## ZrGa<sub>2</sub> (space group Cmmm), (110) surface plane, terminated by a half layer of Ga, with Ga and Zr beneath
DFT-r2SCAN results
surface energy: 1.6 J/m2

## 4H-SiC, sulfur–hydrogen complex (S<sub>C</sub>–H<sub>i</sub>)
DFT-HSE06 results
binding energy (positive if they attract) (S_C(+2) + H_i(-1) → S_C–H_i(+1)): 1.69 eV

## KHSe<sub>3</sub> (space group P-1)
r2SCAN+rVV10 results
layer electron affinity: 3.35 eV
layer thickness between outermost nuclei: 5.31 Å
layer spacing in the crystal: 6.55 Å
shortest contact between layers: 2.46 Å

## cubic Y<sub>2</sub>O<sub>3</sub> (space group Ia-3), fluorine–nitrogen complex (F<sub>O</sub>–N<sub>O</sub>)
PBE0 results
metastable transition level above valence band (0/-1): 5.80 eV
metastable transition level above valence band (-1/-2): 5.68 eV

## RuPSe (space group P2<sub>1</sub>/c), (010) surface plane, PSe-terminated, with Ru beneath
DFT-r2SCAN results
filled surface states above valence top: 0.17 eV
tensile surface stress averaged over directions: 0.1 N/m

## Ca<sub>2</sub>Hf<sub>7</sub>O<sub>16</sub> (space group R-3), vacancy-mediated calcium self-diffusion, ion charge: 2, path: the easiest
HSE06 on a learned potential's paths results
migration barrier: 1.26 eV

## ordered ZnSiSb<sub>0.5</sub>As<sub>1.5</sub> (space group C2), (11-1) surface plane, ZnSiSbAs-terminated, with ZnAs beneath and, on the other side, SiAs-terminated, with ZnAs beneath
DFT-r2SCAN results
mean surface energy: 0.70 J/m²
empty surface states below conduction bottom: 0.55 eV
mean tensile surface stress averaged over directions: 0.8 N/m

## Bi<sub>2</sub>Ge<sub>3</sub>Te<sub>6</sub> (space group R3m), (01-18) surface plane, Ge-terminated, with Te, Te, Ge, Te and Ge beneath and, on the other side, Te-terminated, with Bi, Te, Bi, Te, Ge and Te beneath
r2SCAN+rVV10 results
mean surface energy: 0.42 J/m²
mean tensile surface stress averaged over directions: 0.4 N/m

## BaNiSi2 (space group Pmmn), (011) surface, ending in Ba over Si
DFT-r2SCAN results
work function: 2.6 eV

## face-centered cubic Au, dilute solid solution of iridium
DFT-r2SCAN results
remark: it replaces Au
heat of solution from its element: 1.29 eV
heat of solution at saturation: 1.29 eV
change of volume: -3.9 Å³ per solute atom
strongest binding with a neighbouring vacancy: -0.15 eV

## Sc<sub>2</sub>PdCu (space group P4/mmm), (001) surface plane, terminated by a half layer of Pd, with Sc beneath
DFT-r2SCAN results
work function: 4.0 eV

## PbFCl-type SrClF, electron self-trapping
DFT-r2SCAN results
remark: no self-trapped carrier was found
trapping energy: 0.00 eV

## CuPO3F (space group P-1), (111) surface, ending in OF over Cu, from the bulk band edges
DFT-HSE06 results
electron affinity: 4.4 eV

## Rb2Li2GeO4 (space group P-1), (010) surface, ending in O over Rb, from the bulk band edges
DFT-HSE06 results
ionization energy: 4.7 eV

## K<sub>2</sub>Zr(BO<sub>3</sub>)<sub>2</sub> (space group R-3m), potassium-on-zirconium antisite defect
r2SCAN with HSE06 band edges results
remark: further charges may be stable
zero phonon line (electron capture at charge -2): 2.96 eV
relaxation energy (electron capture at charge -2): 1.11 eV
mean phonon energy (electron capture at charge -2): 101 meV
lower bound on the Huang Rhys factor (electron capture at charge -2): 11.1
classical barrier to nonradiative capture (electron capture at charge -2): 0.77 eV
emission peak if radiative (electron capture at charge -2): 1.85 eV

## CaMnSn (space group P4/nmm), (100) surface plane, terminated by a half layer of CaMnSn, with CaMnSn beneath
DFT-r2SCAN results
tensile surface stress averaged over directions: 0.0 N/m